First-principles data

TiNiAl [Imma] by r2SCAN, from the Fermi surface → average unscreened plasma frequency 3.78 eV
HfZr4Ge3 [I4/mcm, No. 140] by r2SCAN, from the Fermi surface → average unscreened plasma frequency 2.41 eV
ThCr2Si2-type SrCo2Si2 by r2SCAN, from the Fermi surface → average unscreened plasma frequency 3.72 eV
HfNi3 [I4/mmm] by r2SCAN, from the Fermi surface → average unscreened plasma frequency 3.22 eV